* one water molecule incorporated either molecularly or dissociatively (two OH) in amorphous GaZnO of composition Ga:Zn = 5:1, mean across sites adjacent to voids: DD-PBE0 (remark: a learned potential made the glass; not checked against measurements, and a related check on crystals missed) energy of two hydroxyls relative to the intact molecule -0.01 eV
* grain boundary diffusion of Mo along the Σ5 (210)[001] symmetric tilt grain boundary in fcc Rh: RPBE (remark: the same calculation in r2SCAN missed its lab check) total activation energy for diffusion along [001] 1.95 eV, total activation energy for diffusion along [1-20] 2.23 eV, minimum activation energy over directions, referenced to bulk diffusion -1.74 eV, segregation-corrected activation energy difference, Qgb + E_seg − Q_bulk (easiest direction) -1.79 eV
* wurtzite BeO in P63mc, interstitial Zn, in the lowest form on its migration path: HSE06 (remark: a rival form or path lies close; not checked against measurements) lowest principal value of the force dipole tensor at defect charge q = 0 (positive when it dilates the crystal) 20.9 eV, median of the three elastic dipole tensor eigenvalues for the defect with charge 0 (positive when the crystal tends to expand) 25.1 eV, largest principal value of the elastic dipole tensor in charge state 0 (positive for lattice expansion) 44.0 eV
* reaction Rh(Me-amd)(CO)* → Rh(Me-amd)* + CO* on Si-terminated MnP-type RhSi(011) (axes b < a < c) precovered with 15.2 Si per nm², 1.58 nm² cell, Me-amd: N,N'-dimethylacetamidinate: r²SCAN+rVV10//rev-vdW-DF2 (remark: the same calculation in rev-vdW-DF2 missed its lab check on clean surfaces' barriers; the barrier may be far too high, as the path may not begin at the reactant's lowest pose; the surface itself rearranges) transition-state destabilisation relative to the clean surface, both energies referenced to the gas (positive = less stable) -0.94 eV
* clean anatase TiO2(101) surface, Zr atom (bonded to 4 Cl, and to 3 O of the surface) of intact adsorbed ZrCl4, adsorbate coverage of 0.86 per nm²: r²SCAN ΔSCF on r²SCAN+rVV10 geometries (remark: not checked against measurements; less sure for a transition metal in a compound) Zr 3d5/2 binding energy shift relative to Zr bonded to 4 Cl in gas-phase ZrCl4 -1.71 eV, initial-state contribution to the zirconium 3d5/2 chemical shift from zirconium with 4 bonded chlorine neighbours in ZrCl4 vapour -0.27 eV, final-state component ΔE_final of the Zr 3d5/2 shift from Zr bonded to 4 Cl in ZrCl4 gas -1.44 eV
* β-Si3N4(10-10) with 4.5 NH2 and 4.5 NH per nm², after replacing 0.8 NH2 per nm² by Br, 1.32 nm² surface cell: r²SCAN+rVV10 mean net atomic charge (Bader) of added Br with 1 Si neighbours -0.76 e, average Br–Si bond length of added Br bonded to 1 Si 2.304 Å
* polar orthorhombic (Pca21) Hf0.75Zr0.25O2 with Mg on 6.25% of the cation sites and compensating vacancies on 3.12% of the O sites, stress-free, one quasi-random Hf23Zr7Mg2O62 cell: r²SCAN (remark: not checked against measurements) tr(ε∞)/3 4.64
* ordered In0.25Al0.75As in P-43m, point defect Si_As, alloy with ordered site occupancies, growth conditions best suited to forming the defect, μ_Si − μ_Si(elemental) = 0 eV, μ_As − μ_As(elemental) = -0.78 eV: r²SCAN with HSE06 band edges (remark: not checked against measurements) defect formation energy of the -1 charge state for EF at the valence band edge 2.04 eV, defect formation energy at mid-gap 0.96 eV